Computed values

formula	space group	system	method	remark	result	lab value
rhombohedral platinum lead fluoride (PtPbF6)	R-3, no. 148	on the lattice of PdPbF6	HSE12s	doubtful: it relaxed to a cell whose proportions differ from the given one's by over 8%	calculated minimum vertical band gap 4.986 eV	-
rock-salt MgSe	Fm-3m	-	hybrid DFT (HSE06)	-	calculated minimum vertical band gap 3.560 eV	MgSe (zincblende, F-43m): band gap = 4.0 eV
cubic magnesium sulfide (MgS2)	Pa-3, no. 205	-	evGW@r2SCAN	-	calculated minimum vertical band gap 4.834 eV	-
hexagonal CCsFO3Sr	P-6m2, no. 187	+0.75% biaxial strain in the (11-20) plane	DD-RSH-CAM	-	calculated minimum vertical band gap 9.055 eV	-
chalcopyrite AgGaS2	-	-	B1WC	-	calculated minimum vertical band gap 2.101 eV	band gap = 2.76 eV (298 K)
tetragonal barium yttrium sulfide (Ba3Y2S6)	I4/mmm, no. 139	-	DD-r2SCANH	-	calculated minimum vertical band gap 3.209 eV	-
rhombohedral gallium aluminum antimonide (Ga3Al2Sb5)	R3m, no. 160	-	hybrid DFT (HSE06)	-	calculated minimum vertical band gap 0.955 eV	Al0.4Ga0.6Sb (alloy, F-43m): band gap = 1.16 eV (300 K, cast ingot, p-type 8.6e17 to 2.8e18 cm-3, optical)
cubic CaO3Si perovskite	Pm-3m, no. 221	+4.5% biaxial strain in the (110) plane, other dimensions held	B1WC	-	calculated minimum vertical band gap 5.196 eV; E(ε) − E(0) 62.11 meV per atom; average of the two in-plane principal stresses (tension taken as positive) 22.59 GPa	-